Ge5Se6 [C2/m], v(Ge)^0 defect (site 1 of 3), 33-atom simulation cell, Ge-rich chemical potentials by r²SCAN (remark: doubtful: it includes the strain energy of another functional's geometry) → defect formation energy 0.53 eV
perovskite CdO3Sn, Bi(Sn) defect, dopant: Bi, 12.5% by HSE → calculated gap between filled and empty levels 0.000 eV
Au8Sn [I4/mmm], (110) surface, 12.5 Å film by TASK → density of states within about 0.2 eV of the Fermi level 0.303 states/eV per atom
Au4In4Bi3Sb [Cm] by HSE → density of states within about 0.4 eV of the Fermi level 0.360 states/eV per atom
BrH2I3Y2 [P3m1], Li(i)^0 defect, 32-atom simulation cell, with respect to the elemental phases by rev-vdW-DF2 → defect formation energy 0.41 eV
Sb6Se5Sn3Te7 [P1] by r²SCAN+rVV10 → mean distance from Se to its 3 nearest neighbours 2.914 Å
C4Hf2NbV [C2/m], (010)-oriented surface, 7.9 Å thick layer by GAM → density of states within about 0.2 eV of the Fermi level 0.298 states/eV per atom
ordered CaSn0.5Ge0.5Te2 [P2/m] by r²SCAN → lattice constant a 7.714 Å, lattice constant b 4.448 Å, lattice constant c 7.774 Å
GeTaV [P-62m] by optPBE-vdW → density of states within about 0.4 eV of the Fermi level 0.724 states/eV per atom, spin polarisation near the Fermi level -13.56 %, largest spin moment on one atom 1.030 μB
In4Pd5Zr [P4/mmm], (101)-oriented surface, 13.0 Å thick layer by r²SCAN → surface energy 1.33 J/m²
CmCl3 [P6_3/m] by optPBE-vdW → largest spin moment on one atom 6.753 μB
AgF6Sn [P-1] by BEEF-vdW → density of states within about 0.4 eV of the Fermi level 0.464 states/eV per atom